DFT results

[GGA-PBEsol] rock-salt KCl: polycrystalline shear modulus in the Voigt-Reuss-Hill approximation = 10.03 GPa, Young's modulus (Voigt–Reuss–Hill average) = 25.53 GPa, C11 = 43.57 GPa, C12 = 6.19 GPa, C44 = 6.44 GPa [experiment: shear modulus 9.3 GPa, Young's modulus 24.1 GPa, C11 40.69 GPa (NaCl type, single crystal, 298 K, adiabatic), C12 6.98 GPa (NaCl structure), C44 6.6 GPa (single crystal, extrapolated to 0 K)]